Computed values

We ran rev-vdW-DF2 on H* on Si-terminated CoSi₂(111) with CH₂CHCH₂* preadsorbed at a coverage of 6.3 nm⁻² (in-plane cell area 1.12 nm²) (remark: the surface itself rearranges; the search may have missed a lower arrangement of the layer) and found that its minimum adsorbate–surface H–Co distance is 1.49 Å.
When SiH(NMe2)3 adsorbed on bare Co(0001) (coverage 1.19 per nm², intact) is calculated with vdW-DF2 (remark: at best metastable, as a reacted form is lower in r2SCAN+rVV10), the shortest H-Co bond length between adsorbate and surface is 1.87 Å.